Calculated properties

According to DFT-r2SCAN, an O atom (bonded to 2 In and 2 Zn; 3.47 Å from the defect) at interstitial H (charge -1; as a hydroxyl; nearest metals Zn at 2.5 Å, Zn at 2.6 Å, Zn at 2.7 Å, In at 2.9 Å and Zn at 3.2 Å) in amorphous In-Zn oxide (In:Zn = 1:1) (remark: such values missed their lab check; a learned potential made the glass; it may ionize in a larger cell; metals trap two of the electrons, and in HSE06 such forms are almost never as stable as charge +1) has a NQCC C_Q for ¹⁷O of -1.74 MHz and an EFG tensor asymmetry of 0.76.
According to HSE06 on r²SCAN geometries, an O atom (bonded to 1 In, 1 Ga and 2 Zn; 2.86 Å from the defect) at an O vacancy holding one H (charge -1; as H on metal; the missing O was bonded to 1 In, 1 Ga and 1 Zn; nearest metals Zn at 1.7 Å, Ga at 1.7 Å, In at 2.3 Å, In at 2.8 Å and Zn at 3.2 Å) in a-In–Ga–Zn–O with cation ratio In:Ga:Zn = 2:1:3 (remark: such values missed their lab check; a learned potential made the glass; it may ionize in a larger cell; metals trap two of the electrons, and in HSE06 such forms are almost never as stable as charge +1; the sign means little, as η is near 1) has a NQCC C_Q for ¹⁷O of 1.67 MHz.
At the HSE06 on r²SCAN geometries level, an O atom (bonded to 3 In at 2.00 to 2.07 Å) in amorphous In-Ga-Zn oxide (In:Ga:Zn = 3:2:1) (defect-free, quenched sample 5) (remark: such values missed their lab check; a learned potential made the glass) shows a NQCC C_Q for ¹⁷O of 6.22 MHz.
According to DFT-r2SCAN, an O atom (bonded to 3 In; 2.98 Å from the defect) at an O vacancy (charge +2; the missing O was bonded to 3 In and 1 Zn; nearest metals Zn at 2.1 Å, In at 2.4 Å, In at 2.5 Å, In at 2.6 Å and In at 3.1 Å) in amorphous indium zinc oxide with an atomic In:Zn ratio of 5:1 (remark: such values missed their lab check; a learned potential made the glass) has a NQCC C_Q for ¹⁷O of 5.55 MHz and an EFG tensor asymmetry of 0.14.
At the HSE06 on r²SCAN geometries level, an O atom (bonded to 1 In and 3 Zn; 3.51 Å from the defect) at an O vacancy with one H 2.4 Å away (charge -1; as H on metal; the missing O was bonded to 1 In and 3 Zn; the metals nearest to the vacant site are In at 1.7 Å, Zn at 1.8 Å, Zn at 2.0 Å, Zn at 2.3 Å and In at 3.3 Å) in amorphous indium zinc oxide with an atomic In:Zn ratio of 1:3 (remark: such values missed their lab check; a learned potential made the glass; it may ionize in a larger cell; metals trap two of the electrons, and in HSE06 such forms are almost never as stable as charge +1) shows a NQCC C_Q for ¹⁷O of 2.35 MHz.
At the LAK on r²SCAN geometries level, an O atom (bonded to 1 In and 3 Zn; 2.62 Å from the defect) at an O vacancy with one H 3.8 Å away (charge -1; as H on metal; the missing O was bonded to 3 In and 1 Zn; the metals nearest to the vacant site are Zn at 1.8 Å, In at 1.8 Å, In at 2.2 Å, Zn at 2.9 Å and In at 3.2 Å) in amorphous indium zinc oxide with an atomic In:Zn ratio of 2:1 (remark: such values missed their lab check; a learned potential made the glass; it may ionize in a larger cell; metals trap two of the electrons, and in HSE06 such forms are almost never as stable as charge +1; the sign means little, as η is near 1) shows a NQCC C_Q for ¹⁷O of -1.91 MHz.
According to LAK on r²SCAN geometries, an O atom (bonded to 4 In; 3.93 Å from the defect) at interstitial H (charge +1; as a hydroxyl; nearest metals In at 2.6 Å, In at 2.7 Å, In at 3.1 Å, In at 3.3 Å and In at 3.4 Å) in amorphous In2O3 (remark: such values missed their lab check; a learned potential made the glass; includes a lasting rearrangement of the glass) has a NQCC C_Q for ¹⁷O of -1.66 MHz.
At the HSE06 on r²SCAN geometries level, an O atom (bonded to 2 Ga and 1 Zn; 3.03 Å from the defect) at an O vacancy (charge 0; the missing O was bonded to 2 Ga and 1 Zn; nearest metals Ga at 1.5 Å, Ga at 1.5 Å, Zn at 2.3 Å, Ga at 2.9 Å and Ga at 3.3 Å) in amorphous gallium zinc oxide with an atomic Ga:Zn ratio of 2:1 (remark: such values missed their lab check; a learned potential made the glass; the sign means little, as η is near 1) shows a NQCC C_Q for ¹⁷O of -4.84 MHz.
At the HSE06 on r²SCAN geometries level, an O atom (bonded to 2 In and 2 Zn; 2.77 Å from the defect) at interstitial H (charge -1; as a hydroxyl; nearest metals Zn at 2.5 Å, Zn at 2.5 Å, In at 2.7 Å, In at 2.9 Å and Zn at 3.0 Å) in amorphous indium zinc oxide with an atomic In:Zn ratio of 1:2 (remark: such values missed their lab check; a learned potential made the glass; it may ionize in a larger cell; metals trap two of the electrons, and in HSE06 such forms are almost never as stable as charge +1; includes a lasting rearrangement of the glass) shows a NQCC C_Q for ¹⁷O of -2.09 MHz.
According to LAK on r²SCAN geometries, an O atom (bonded to 2 In and 1 Ga; 2.98 Å from the defect) at an O vacancy with one H 3.0 Å away (charge +1; as H on metal; the missing O was bonded to 2 In and 2 Ga; the metals nearest to the vacant site are In at 2.2 Å, Ga at 2.4 Å, Ga at 2.4 Å, In at 2.8 Å and Ga at 3.4 Å) in amorphous In-Ga oxide (In:Ga = 1:1) (remark: such values missed their lab check; a learned potential made the glass) has a NQCC C_Q for ¹⁷O of -4.41 MHz.
According to DFT-r2SCAN, an O atom (bonded to 2 Ga and 1 Zn; 2.06 Å from the defect) at an O vacancy (charge +2; the missing O was bonded to 1 In, 1 Ga and 2 Zn; nearest metals Ga at 2.2 Å, Zn at 2.2 Å, Zn at 2.3 Å, In at 2.5 Å and Zn at 2.9 Å) in a-In–Ga–Zn–O with cation ratio In:Ga:Zn = 1:3:6 (remark: such values missed their lab check; a learned potential made the glass) has a NQCC C_Q for ¹⁷O of 4.91 MHz and an EFG tensor asymmetry of 0.54.
At the HSE06 on r²SCAN geometries level, an O atom (bonded to 4 In at 2.12 to 2.52 Å) in amorphous indium gallium oxide with an atomic In:Ga ratio of 3:1 (pristine, quenched model 8) (remark: such values missed their lab check; a learned potential made the glass) shows a NQCC C_Q for ¹⁷O of 2.25 MHz.